Calculated properties

Compound & Symmetry & Functional & Remark & Result \\
\hline
green phase BaHo$_{2}$CuO$_{5}$ & - & r2SCAN+U & 4f levels left out & E_above_hull 0.0 meV atom⁻¹; ρ$_{calc}$ 8.36 g/cm³; non-4f contribution to the total magnetic moment 0.00 μB per formula unit \\
Sr$_{3}$AlSb$_{3}$ & Cmce & r2SCAN+rVV10 & - & hole effective mass along c 0.43 m₀; effective mass of holes in the b direction 0.95 m₀; hole eff. mass (a direction) 1.1 m₀ \\
Sr2CaZn2Ge2 & R-3m & r2SCAN+rVV10 & metallic, and in good metals electrons carry most of the heat & ratio of bulk to shear moduli (K/G) 1.58; longitudinal sound velocity v$_{L}$ 4.13 km s⁻¹; shear sound velocity 2.42 km s⁻¹; average sound speed v$_{avg}$ 2.68 km s⁻¹; T$_{Debye}$ 264 K; minimum lattice thermal conductivity κ$_{min}$ 0.54 W/m·K \\
Fe$_{2}$Ni$_{3}$ & C2/m & r2SCAN & - & mean atoms-in-molecules (AIM) basin volume for Fe 10.6 Å^3; mean atoms-in-molecules (AIM) basin volume for Ni 11.4 Å^3 \\